| Compound | Symmetry | Case | Theory | Remark | Indium-115 isotropic HFC constant [MHz] | ¹¹⁵In dipolar hyperfine coupling T (A∥ = A_iso + 2T) [MHz] |
|---|---|---|---|---|---|---|
| bixbyite In2O3 | Ia-3 | Rh on In's site, charge +2, spin 1, on the In site with 6 O at a mean 2.18 Å, about Ci symmetry, nucleus: In with 6 O at 2.10 to 2.27 Å, 3.87 Å from the atom with the most spin, mean of 2 alike | r²SCAN on HSE06 geometries | the isotropic part lacks core polarization | -19.5 | 1.10 |